Computed values

hybrid DFT (HSE06) gives a neutral Ga-on-Pd antisite in MgRhPdGa (space group F-43m) (32-atom cell) an average DOS within approximately ±0.4 eV of the Fermi level of 0.355 states/eV per atom. DFT-PBEsol predicts that orthorhombic B$_2$LaOs$_2$ (space group Fddd, #70) has an average DOS within approximately ±0.4 eV of the Fermi level of 0.446 states/eV per atom. hybrid DFT (HSE06) gives rock-salt HfN (space group Fm-3m) an average DOS within approximately ±0.4 eV of the Fermi level of 0.257 states/eV per atom. DFT (r2SCAN) gives tetragonal Al$_3$NiPt$_4$Y$_2$ (space group P$\bar{4}$m2, #115) an average DOS within approximately ±0.4 eV of the Fermi level of 0.541 states/eV per atom. DFT (r2SCAN) predicts that a neutral N vacancy (next to 3 Al and 1 Ga) in GaAl2N2As (space group P1) (24-atom cell) has an average DOS within approximately ±0.4 eV of the Fermi level of 0.125 states/eV per atom. DFT (r2SCAN) gives neutral $\mathrm{Vac_{Ga}}$ (next to 4 Au and 8 Rh) in tetragonal AuFeGa$_2$Rh$_4$ (space group P4/mmm, #123) (32 atoms per supercell) an average DOS within approximately ±0.4 eV of the Fermi level of 0.683 states/eV per atom, a spin polarization near the Fermi level of -17.44 % and a largest local spin magnetic moment μ$_{spin}$ of 3.327 Bohr magnetons. DFT-PBEsol predicts that neutral $\mathrm{Sc_{Hf}}$ in tetragonal Cu$_2$HfSc$_3$ (space group P4/mmm, #123) (24 atoms per supercell) has an average DOS within approximately ±0.4 eV of the Fermi level of 1.024 states/eV per atom. r2SCAN+D3(BJ)-ATM predicts that neutral $\mathrm{Vac_{La}}$ in tetragonal AsLaNRu (space group P4/nmm, #129) (32 atoms per supercell) has an average DOS within approximately ±0.4 eV of the Fermi level of 0.379 states/eV per atom. rev-vdW-DF2 gives trigonal K$_3$Nb$_2$O$_9$Ti (space group P$\bar{3}$m1, #164) an average DOS within approximately ±0.4 eV of the Fermi level of 0.392 states/eV per atom. DFT-PBEsol predicts that cubic BiInTi$_6$ (space group Pm$\bar{3}$, #200) has an average DOS within approximately ±0.4 eV of the Fermi level of 1.481 states/eV per atom. HISS gives tetragonal PdSn$_3$Sr (space group I4mm, #107) an average DOS within approximately ±0.4 eV of the Fermi level of 0.261 states/eV per atom. TM predicts that $\mathrm{W_{Pt}}$ in fluorite-type Al$_2$Pt (1 in every 8 substituted) has an average DOS within approximately ±0.4 eV of the Fermi level of 0.468 states/eV per atom.